In the lab, TiPbO3 (Pm-3m) shows a C11 of 234 GPa (cubic paraelectric, 783 K) and a C44 of 62 GPa (cubic paraelectric, 783 K). In the lab, TiPbO3 (P4mm) shows a Young's modulus of 81 GPa (298 K). With PBEsol, we obtain for cubic perovskite TiPbO₃ a Hill shear modulus of 98.86 GPa, a VRH Young's modulus of 252.8 GPa, a stiffness matrix element C11 of 318.2 GPa, a stiffness matrix element C12 of 125.9 GPa and a stiffness matrix element C44 of 100.7 GPa.
Calculations on Sn₅Si₃ (space group R3m, rhombohedral) with PET-OMat-S (machine-learned potential) yield a Hill shear modulus of 28.92 GPa, a VRH Young's modulus of 71.69 GPa, a stiffness matrix element C11 of 87.00 GPa, a stiffness matrix element C12 of 26.15 GPa, a stiffness matrix element C13 of 22.05 GPa and a stiffness matrix element C33 of 98.39 GPa.
With MACE-MPA-0 (machine-learned potential), we obtain for Cu₂SrBaO₄ (space group Amm2, orthorhombic) a Hill shear modulus of 35.06 GPa and a VRH Young's modulus of 92.51 GPa.
With SevenNet-l3i5 (machine-learned potential), we obtain for NaLi₄F₅ (space group I4/mmm, tetragonal) a Hill shear modulus of 35.86 GPa, a VRH Young's modulus of 88.42 GPa, a stiffness matrix element C11 of 103.9 GPa, a stiffness matrix element C12 of 28.69 GPa, a stiffness matrix element C13 of 32.33 GPa and a stiffness matrix element C33 of 102.0 GPa.